## F-transfer step from adsorbed Al(CH3)F2 to the W(110) surface, Al(CH3)F2* → Al(CH3)F* + F*
optB88-vdW//rev-vdW-DF2 results
remark: this method puts whole depositions too far uphill
reaction energy at infinite separation of the adsorbed species: 0.58 eV

## elementary step TiF4* + H* → TiF3* + HF* on C49-phase TiSi2(021) with Si termination (axis order a < c < b)
optB88-vdW//rev-vdW-DF2 results
remark: this method puts whole depositions too far uphill; the surface itself rearranges
reaction energy at infinite separation of the adsorbed species: 0.60 eV

## Si(100)(2×1) saturated with one NH2/H pair per dimer (all NH2 on one side of the row), reaction Si-H* + aniline → Si-NHPh* + H2, 1.18 nm² periodic slab model
HSE06-D3(BJ)//r2SCAN+rVV10 results
remark: not checked against measurements
ΔE_rxn (separated reactants → adsorbed products): -0.59 eV
ΔEr for non-interacting reactants going to non-interacting products: -0.53 eV
byproduct desorption energy, E_des: 0.06 eV

## decomposition step of surface-bound cyclic CCHCHCHCHCH to cyclic CCCHCHCHCH plus adsorbed H on Ir(111)
optB88-vdW//rev-vdW-DF2 results
remark: not checked against measurements
reaction energy at infinite separation of the adsorbed species: 0.09 eV

## the reaction CH2CO* → CH2C* + O* on Mo(110)
optB88-vdW//rev-vdW-DF2 results
remark: not checked against measurements
reaction energy at infinite separation of the adsorbed species: -1.56 eV

## reaction CHCHCHCHC* + O* → CCHCHCHC* + OH* on the Ru(10-11) surface
r2SCAN+rVV10//rev-vdW-DF2 results
remark: not checked against measurements
reaction energy at infinite separation of the adsorbed species: 0.25 eV

## reaction CH3CH* → CH3C* + H* on Si-terminated ZrSi2(021) (axes c < a < b)
r2SCAN+rVV10//rev-vdW-DF2 results
remark: not checked against measurements
reaction energy at infinite separation of the adsorbed species: -0.33 eV

## amorphous SiO2 with 4.1 OH/nm², reaction C4H10O3P* + H* → BuPO3H2 at a full inhibitor layer of butylphosphonic acid (bound by BuPO3H2 + OH* → PC4H10O3* + H2O; 3.4 per nm²), 1.45 nm² periodic slab model
ωB97M-V//r2SCAN+rVV10 results
remark: r2SCAN+rVV10 missed its lab check on layers' densities and losses; one patch of a glass that a learned potential made; other bonds change too; the slab has a lower form
reaction energy with products adsorbed: 0.95 eV
energy of reaction to the separated products: 3.72 eV
byproduct desorption energy, E_des: 2.77 eV

## *CH3CH(CH3)NCH → *CH3C(CH3)NCH + *H on the Ni/Si-terminated NiSi(111) facet
RPBE//rev-vdW-DF2 results
remark: not checked against measurements
reaction energy at infinite separation of the adsorbed species: -0.15 eV

## Si(001)-(2×1) with all other surface sites capped by Cl, reaction SiCl2(g) → SiCl2* (addition to dangling bonds; the Si atom bridges the two sites) at the two atoms of one dimer (bare Ge and bare Ge), 2.36 nm² simulation cell
r2SCAN+rVV10 results
remark: not checked against measurements
overall reaction energy, from the separated reactants to the product: -2.28 eV

## SiBrN(CH3)2(a) → N(CH3)2(a) + SiBr(a) at the Si-terminated WSi2(112) surface, tetragonal polymorph
optB88-vdW//rev-vdW-DF2 results
remark: not checked against measurements
reaction energy at infinite separation of the adsorbed species: -0.06 eV

## a-Si3N4 surface bearing 4.3 NH2 groups and 4.3 NH groups per nm², reaction N-H* + TiBr4 → N-TiBr3* + HBr, 1.16 nm² periodic slab model
ωB97M-V//r2SCAN+rVV10 results
remark: not checked against measurements; its edge-sharing tetrahedra may be unusually reactive; one patch of a glass that a learned potential made; the adsorbed by-product has given its proton to another atom; the slab has a lower form
ΔE_rxn (separated reactants → adsorbed products): -1.18 eV
byproduct desorption energy, E_des: 0.65 eV

## surface reaction Ta(CH3)3Cl2* + AlH2* ⟶ Ta(CH3)3Cl* + AlH2Cl* on the Al-terminated Al3Ta(110) slab
rev-vdW-DF2 results
remark: this method puts whole depositions too far uphill; an adsorbed state has a lower form, perhaps behind a barrier
reaction energy at infinite separation of the adsorbed species: -2.35 eV

## the reaction cyclo[CH(Si)CHCHCHCH]* → (Cp)* + Si* on Si-terminated tetragonal MoSi2(112)
rev-vdW-DF2 results
remark: not checked against measurements; the surface itself rearranges
reaction energy at infinite separation of the adsorbed species: -0.04 eV

## reaction Mo((CH3)3CN)2(N(CH3)2)2(NH3)* → Mo((CH3)3CN)2(N(CH3)2)(NH3)* + N(CH3)2* on Mo/N-terminated β-Mo2N(001)
RPBE//rev-vdW-DF2 results
remark: this method puts whole depositions too far uphill; the program warned about an electronic state
reaction energy at infinite separation of the adsorbed species: -0.97 eV

## loss of one Cl atom from adsorbed SiCl2OCH3 to the surface, forming SiClOCH3* and Cl*, on Si-terminated NbSi2(10-12)
optB88-vdW//rev-vdW-DF2 results
remark: not checked against measurements
reaction energy at infinite separation of the adsorbed species: -0.09 eV

## H2O* → OH* + H* on Ru/Si-terminated RuSi(110) with the CsCl structure
optB88-vdW//rev-vdW-DF2 results
remark: not checked against measurements
reaction energy at infinite separation of the adsorbed species: -0.34 eV

## H-transfer step from adsorbed CH3C(O)CH2O to the Cu(111) surface, CH3C(O)CH2O* → CH2C(O)CH2O* + H*
optB88-vdW//rev-vdW-DF2 results
remark: not checked against measurements
reaction energy at infinite separation of the adsorbed species: 0.52 eV

## reaction CpH* → (Cp)* + H* on Rh(111) precovered with 7.9 CO per nm², periodic surface cell of 1.01 square nanometres
rev-vdW-DF2 results
remark: not checked against measurements
reaction energy at infinite separation of the adsorbed species: -0.47 eV

## the reaction NH2* → NH* + H* on Hf/N-terminated HfN(100)
RPBE//rev-vdW-DF2 results
remark: not checked against measurements; the program warned about an electronic state
reaction energy at infinite separation of the adsorbed species: 0.33 eV

## (001)-oriented tetragonal SrTiO3 with a clean SrO-terminated surface, etch step HF(g) → F (on 2 Sr) + H (on 1 O) (HF splitting its H-F bond, starting over Sr and O), in-plane supercell area: 1.21 nm2
ωB97M-V//r2SCAN+rVV10 results
remark: not checked against measurements
reaction energy ΔEr from the isolated reactants to the product: -2.27 eV

## a-SiCN:H with 39 at.% H (modeled as Si36N22C28H54), reaction Si-CH3 + HBr → Si-Br + CH4 of one molecule with one Si-CH3 bond, attack on Si (linked to 1 H, 3 C) with C leaving (linked to 3 H, 1 Si, at 105°/113°/114° to the breaking bond), for one representative linkage of 1.87 Å
rev-vdW-DF2 on r2SCAN+rVV10 geometries results
remark: the same calculation in r2SCAN+rVV10 missed its lab check on reaction energies; the glass is a bond-switching model
final-state energy relative to the free reactant molecule and pristine glass (by-product in the gas phase, negative if exoergic): -1.18 eV

## Mo native oxide, modeled as a-MoO3 with 4.1 OH/nm², reaction Hf(NMe2)4 → Hf(NMe2)3* + NMe2* (Hf(NMe2)4 = tetrakis(dimethylamido)hafnium) at a full inhibitor layer of butanethiol (bound by BuSH + OH* → C4H9S* + H2O; 4.1 per nm²), less one molecule per cell,, 1.46 nm² periodic slab model
r2SCAN+rVV10 results
remark: not checked against measurements; in the adsorbed product the ligand only bridges to the surface; one patch of a glass that a learned potential made
ΔE_rxn (separated reactants → adsorbed products): -0.98 eV

## amorphous HfO2 with 6.7 OH/nm², reaction Ru(tmm)(CO)3 → Ru(tmm)(CO)2* + CO (Ru(tmm)(CO)3 = tricarbonyl(trimethylenemethane)ruthenium) at a full inhibitor layer of 3-hexyne (bound by hexyne + H* → C6H11*; 2.5 per nm²), 1.19 nm² periodic slab model
r2SCAN+rVV10 results
remark: not checked against measurements; one patch of a glass that a learned potential made; the separated products may be too high
ΔEr for non-interacting reactants going to non-interacting products: 2.16 eV

## loss of one I atom from adsorbed SiF2I2 to the surface, forming SiF2I* and I*, on Si-terminated NiSi2(111)
r2SCAN+rVV10//rev-vdW-DF2 results
remark: not checked against measurements
reaction energy at infinite separation of the adsorbed species: -1.22 eV

## amorphous Al2O3 with 7.2 OH/nm², reaction O-H* + MoO2Cl2 → O-MoO2Cl* + HCl at a full inhibitor layer of iodoethane (bound by EtI + H* → C2H5* + HI; 4.5 per nm²), 1.11 nm² periodic slab model
HSE06-D3(BJ)//r2SCAN+rVV10 results
remark: not checked against measurements; one patch of a glass that a learned potential made; the slab has a lower form
ΔE_rxn (separated reactants → adsorbed products): -0.54 eV

## the reaction Ta(CH3O)3(NH)* → Ta(CH3O)2(NH)* + CH3O* on N-terminated ε-TaN(10-11)
r2SCAN+rVV10//rev-vdW-DF2 results
remark: this method puts whole depositions too far uphill
reaction energy at infinite separation of the adsorbed species: -0.94 eV

## reaction SiC* → C* + Si* on Co/Si-terminated CoSi(100)
RPBE//rev-vdW-DF2 results
remark: not checked against measurements; the surface itself rearranges
reaction energy at infinite separation of the adsorbed species: 0.70 eV

## the reaction SiCl4* → SiCl3* + Cl* on Si-terminated HfSi(210) (axes b < c < a)
optB88-vdW//rev-vdW-DF2 results
remark: not checked against measurements
reaction energy at infinite separation of the adsorbed species: -2.25 eV

## reaction Sc(C2H5)Cp2* → Sc(C2H4)Cp2* + H* on Al/Sc-terminated Al3Sc(111)
r2SCAN+rVV10//rev-vdW-DF2 results
remark: this method puts whole depositions too far uphill
reaction energy at infinite separation of the adsorbed species: -0.15 eV

## O-transfer step from adsorbed PF2O to the Pt(111) surface, PF2O* → PF2* + O*
optB88-vdW//rev-vdW-DF2 results
remark: not checked against measurements
reaction energy at infinite separation of the adsorbed species: 0.86 eV

## elementary step SiH2I* → SiHI* + H* on the Si-terminated (011) surface of PtSi (axes b < a < c)
rev-vdW-DF2 results
remark: not checked against measurements
reaction energy at infinite separation of the adsorbed species: -0.32 eV